Simulation summary

r²SCAN+rVV10 predicts that RbSmS2 (R-3m, #166) (at a temperature of 300 K) has a cubic anharmonicity of the forces at classical thermal amplitudes as a percentage of the harmonic term of 21, a percent 4-phonon contribution to τ⁻¹ of heat-carrying phonons of 10 and a wave-like tunneling share of κ_L in percent of 2. r²SCAN+rVV10 predicts that Sr3Y2UP6 (C2/m, #12) (at a temperature of 600 K) has a median phonon mean free path for heat conduction of 40 nm, a median heat-carrier speed of 2.6 km/s and a median phonon lifetime (heat-carrying modes) of 15 ps.